Task: estimate the DFT-HSE06 result for Na7LiS4 [Pm].
Answer: mean distance from Li to its 3 nearest neighbours 2.592 Å and mean distance from Na to its 3 nearest neighbours 2.829 Å